Calculated properties

## ScBiSe2Te, sheet, two layers, parallel, Te over a deeper Se
PBE+D3(BJ) results
interlayer binding energy of the bilayer: 0.381 J m-2

## gallium(II) sulfide, atomically thin sheet, bilayer, one layer rotated by 180°, S at the hollow site
HSE06@PBE results
E_vac − E_VBM: 6.4 eV

## MgCdS2 [I-42d, tetragonal]
DFT-PBEsol results
m_h* (harmonic average over directions): 0.499 mₑ

## TiSe2, sheet
DFT-PBE results
computed minimum direct energy gap: 0.811 eV

## cadmium bromide, atomically thin sheet, bilayer, 180° twist, Br on top of Br
PBE+D3(BJ) results
EA: 4.1 eV

## SnZnTe2, sheet, two layers, parallel, Te over Zn
HSEsol results
computed minimum direct energy gap: 1.119 eV

## AlGaP2 [P-4m2], 2 + 2 superlattice
DFT-PBEsol results
remark: doubtful
CBM effective mass: 0.34 mₑ

## Zn4Se2TeS [Pm, monoclinic], (2,2) superlattice
Stillinger-Weber (force field) results
mean atomic volume: 24 Å³/atom

## In6PNAs4 [Pmm2, orthorhombic], (2,2) superlattice
SevenNet-l3i5 (machine-learned potential) results
ΔE_f: -0.1 eV atom⁻¹

## Sc2SeTe2, atomically thin sheet
HSE03 results
computed energy gap: 1.1 eV

## Pt3Sn2TeS [R3m, rhombohedral]
MACE-MPA-0 (machine-learned potential) results
remark: doubtful: it relaxed to a cell whose proportions differ from the given one's by over 8%
highest phonon frequency at q = 0 for the cell used in the calculation: 258.4 cm⁻¹

## Pb4MnFeSe4Te2 [P3m1, trigonal], (1,1) superlattice
WC results
total magnetic moment per atom: 0.7 μ_B/atom

## Ti4Si2PbGe [Pmmm, orthorhombic], (1,1) superlattice
PBEsol+SOC results
computed energy gap: 0.0 eV

## Ni2Pd2SiGe3 [Pm, monoclinic], (2,2) superlattice
SCAN results
remark: doubtful: it includes the strain energy of another functional's geometry
ΔE_f: -0.4 eV atom⁻¹

## ScIn2GaN4 [R-3m, rhombohedral]
r2SCAN+D3(BJ)-ATM results
computed energy gap: 1.7 eV

## HfZnCd [Pma2], 2 + 2 superlattice
PET-OMat-S (machine-learned potential) results
ΔE_f: 0.0 eV atom⁻¹

## Mg3Zn3SSe5 [Cm, monoclinic], (1,1) superlattice
DFT-r2SCAN results
mean Zn–neighbor distance (4 nearest neighbors): 2.463 Å
mean Mg–neighbor distance (4 nearest neighbors): 2.525 Å

## MgSeO [R3m]
MACE-MPA-0 (machine-learned potential) results
C44: 14.03 GPa
highest phonon frequency at q = 0 for the cell used in the calculation: 551.4 cm⁻¹

## YFeCuNi3 [P-6m2]
DFT-PBEsol results
mean atomic volume: 13 Å³/atom

## In3AlAs2P2 [Cm], 2 + 2 superlattice
revPBE results
computed energy gap: 0.4 eV

## MoWGe2Si2 [P4mm], 1 + 1 superlattice
DFT-PBE results
mean atomic volume: 15 Å³/atom

## CsSnIBr2 [P4/mmm, tetragonal]
PET-OMat-S (machine-learned potential) results
ΔE_f: -1.3 eV atom⁻¹

## SnGeS3Se [P3m1, trigonal], (2,2) superlattice
PBE+D3(BJ) results
mass density: 4.677 g cm⁻³
⟨d_NN⟩: 2.534 Å
cell length a: 3.586 Å
c lattice constant: 23.37 Å
mean Sn–neighbor distance (6 nearest neighbors): 2.588 Å
mean Ge–neighbor distance (6 nearest neighbors): 2.495 Å

## TaNbW2Ge2Si6 [Pm, monoclinic], (1,1) superlattice
DFT-r2SCAN results
computed energy gap: 0.0 eV

## In2AlNSb2 [I-4m2, tetragonal]
DFT-PBEsol results
ΔE_f: 0.2 eV atom⁻¹

## tungsten disulfide, atomically thin sheet, double layer, interlayer rotation 180°, S at the W top site
rev-vdW-DF2 results
EA: 4.0 eV

## Mg2Cu2SnSb [Pmn21], 2 + 2 superlattice
PET-OMat-S (machine-learned potential) results
ΔE_f: -0.2 eV atom⁻¹

## rock-salt aluminum phosphide [Fm-3m, cubic]
DFT-PBEsol results
near-Fermi-level density of states (DOS, window half-width ≈ 0.4 eV): 0.315 states/eV per atom

## indium monosulfide, atomically thin sheet, bilayer, one layer rotated by 180°, S at the hollow site
DFT (LDA) results
EA: 5.1 eV

## ScGaInN3 [Pc, monoclinic], (2,2) superlattice
DFT-PBEsol results
remark: doubtful
m_h* (harmonic average over directions): 0.545 mₑ

## Zn2PBr, sheet, two layers, turned 180°, Br over Zn
PBE+D3(BJ) results
interlayer binding energy of the bilayer: 0.287 J m-2

## ZnCdS2 [Pmmn, orthorhombic], (2,2) superlattice
DFT-r2SCAN results
mean atomic volume: 18 Å³/atom